First-principles data

DFT-HSE06 run on monoclinic ZrO2 (space group P21/c), Os on Zr's site, charge 0, spin 1, about C1 symmetry, nucleus: O with 1 Os at 2.05 Å and 3 Zr at 2.18 to 2.33 Å, 2.05 Å from the atom with the most spin finished: principal component of A(¹⁷O) with the smallest absolute value = 2.32 MHz, oxygen-17 hyperfine interaction tensor eigenvalue with the middle absolute value = -8.38 MHz, ¹⁷O principal hyperfine coupling constant (largest in magnitude) = -9.95 MHz, core-polarization contribution to the ¹⁷O isotropic hyperfine coupling constant = 4.17 MHz
DFT-HSE06 run on monoclinic HfO2, Lu-on-Hf substitution (Lu_Hf), charge +1, spin 1, about C1 symmetry, nucleus: O with 3 Hf at 2.05 to 2.15 Å, 2.66 Å from the atom with the most spin (remark: a lower, rearranged state exists) finished: principal component of A(¹⁷O) with the smallest absolute value = 0.12 MHz, oxygen-17 hyperfine interaction tensor eigenvalue with the middle absolute value = 0.50 MHz, ¹⁷O principal hyperfine coupling constant (largest in magnitude) = -16.4 MHz, core-polarization contribution to the ¹⁷O isotropic hyperfine coupling constant = 4.76 MHz